| crystal | system | theory | remark | result |
|---|---|---|---|---|
| AlN(0001) with 3/4 ML of F (1 ML = one per top-layer Al atom) | surface Al atom (bonded to 3 N, and to S of the adsorbate; 1.7 Å below the adsorbate-free surface's top heavy atom) beside intact adsorbed H2S, θ = 1.00 nm⁻² | HSE06 ΔSCF on r²SCAN+rVV10 geometries | its lab check passed, but had no case like this; the slab has an unscreened polarization field; the slab's own field lowers the top's lines by roughly 0.55 eV against the substrate's; a bond of the surface opens | core-level Al 2p3/2 binding-energy shift (relative to the substrate's own line) 0.16 eV |
| α-Al2O3 (0001) (hydroxylated, bridging OH: 15.3 nm⁻²) | Al atom (in C4H10AlO4; bonded to O and C, and to 3 O of the surface) of the adsorbed product of the step O-AlMe(OiPr)* + O3 → O-AlMe(OCMe2-OOOH)* (earlier: AlMe2(OiPr) monomer binds at O-H and loses Me as CH4), θ = 0.73 nm⁻² | HSE06 ΔSCF on r²SCAN+rVV10 geometries | not checked against measurements; the product may have lower forms | core-level Al 2p3/2 binding-energy shift (relative to Al bonded to O and 2 C in gaseous AlMe2(OiPr)) -1.86 eV |
| hydroxylated h-La2O3(0001) with 10.0 OH nm⁻² | Al atom (in CH3AlCl; bonded to C and Cl, and to 2 O of the surface) of the adsorbed product of the step O-H* + AlMe2Cl → O-AlMeCl* + CH4, θ = 0.83 nm⁻² | HSE06 ΔSCF on r²SCAN+rVV10 geometries | not checked against measurements; one of several forms of this termination; the surface is metastable, as it has a lower form; the product may have lower forms; a little less sure, as it converged slowly | core-level Al 2p3/2 binding-energy shift (relative to Al bonded to 2 C and Cl in gaseous AlMe2Cl) -3.29 eV |